We ran r2SCAN on Sc2Pt2Al (space group C2/c) and found that its total DOS at the Fermi energy calculated with SOC is 0.61 per eV per atom and its atomisation energy per atom including spin-orbit effects is 5.56 eV per atom.
When BiPtTe (space group P21/m) is calculated with r²SCAN+rVV10, the total DOS at the Fermi energy calculated with SOC is 0.42 per eV per atom.
We ran r2SCAN on SrIr2Ga2 (space group Fddd) and found that its total DOS at the Fermi energy calculated with SOC is 0.02 per eV per atom.
When ordered Hf1.5Zr1.5Co2 (space group Amm2) is calculated with r2SCAN, the total DOS at the Fermi energy calculated with SOC is 0.88 per eV per atom and the atomisation energy per atom including spin-orbit effects is 5.48 eV per atom.
We ran r2SCAN on Y3AuIn3Ge2 (space group P-62m) and found that its total DOS at the Fermi energy calculated with SOC is 0.56 per eV per atom.
We ran r2SCAN on La3Pt4Ga4 (space group Immm) and found that its total DOS at the Fermi energy calculated with SOC is 0.47 per eV per atom.
We ran r2SCAN on PtCu7Zn4 (space group P-1) and found that its total DOS at the Fermi energy calculated with SOC is 0.31 per eV per atom and its atomisation energy per atom including spin-orbit effects is 3.32 eV per atom.
We ran r²SCAN+rVV10 on Rb2TlAg2Br7 (space group I4/mmm) and found that its total DOS at the Fermi energy calculated with SOC is 0.18 per eV per atom.
When Sr2PdPt4Sb3 (space group P-4m2) is calculated with r2SCAN, the total DOS at the Fermi energy calculated with SOC is 0.50 per eV per atom.
We ran r2SCAN on Pd3Bi2P (space group Cmcm) and found that its total DOS at the Fermi energy calculated with SOC is 0.48 per eV per atom.
When ThU3S4 (space group Cmmm) is calculated with r2SCAN, the total DOS at the Fermi energy calculated with SOC is 0.57 per eV per atom.
We ran r²SCAN+rVV10 on LaAuSbS (space group R-3m) and found that its total DOS at the Fermi energy calculated with SOC is 0.24 per eV per atom.
When ordered SrMg1.5Zn0.5Sn2 (space group P-4m2) is calculated with r2SCAN, the total DOS at the Fermi energy calculated with SOC is 0.18 per eV per atom.
When Ti4W2Si3C3 (space group C2/c) is calculated with r2SCAN, the total DOS at the Fermi energy calculated with SOC is 0.46 per eV per atom and the atomisation energy per atom including spin-orbit effects is 6.51 eV per atom.
When W2MoMn3B4 (space group Amm2) is calculated with r2SCAN, the total DOS at the Fermi energy calculated with SOC is 0.31 per eV per atom.
When Mg2Ag6Sn (space group C2/m) is calculated with r2SCAN, the total DOS at the Fermi energy calculated with SOC is 0.25 per eV per atom.